Computed values

hydroxylated α-cristobalite SiO₂(101) (single silanols, 4.9 OH/nm²), band of the O-H stretch of weakly hydrogen-bonded OH bonded to Hf and Si (one mode per cell) at the reacting site after the step O-HfBr3* + H2S → O-HfBr2(SH)* + HBr (earlier: HfBr4 binds at O-H and loses Br as HBr), 1.6 nm² cell by PBEsol (remark: not checked against measurements; the product may have lower forms; rough, from few k-points) → infrared intensity (per cell, summed over both in-plane directions) 560 km/mol